Simulation summary

Task: estimate the rev-vdW-DF2 result for the CCHCHCCHO adsorbate on Rh(211) (remark: this method missed its lab check).
Answer: formation energy taking CH4(g), H2O(g) and H2(g) as reference states 4.76 eV

Task: estimate the RPBE//rev-vdW-DF2 result for the CH3C(C)(CH3)NH2 adsorbate on Ru(0001) (remark: the same calculation in rev-vdW-DF2 missed its lab check).
Answer: formation energy taking CH4(g), NH3(g) and H2(g) as reference states 3.74 eV